MnPbO₄ (Cmmm) was studied in LDA+U, where its lowest Γ-point phonon frequency excluding acoustic modes (imaginary reported as negative) equals -106.2 1/cm.
Within GGA-PBE, NiPdSi (F4̄3m) (in the PtPdSi lattice) is found to have a lowest Γ-point phonon frequency excluding acoustic modes (imaginary reported as negative) of 157.1 1/cm.